First-principles data

compound	space group	system	functional	median energy of optical excitations [eV]
PbHg₂Zn₃Se₆	Pmm2	-	Hartree-Fock	11.09
Ca3SnF2	Cmcm	at 1 GPa	optPBE-vdW	2.205
Hg8S6TeSe	Pm	-	TASK	4.031
Pb₂SnZnS₄	Pm	-	GGA-PBEsol	4.002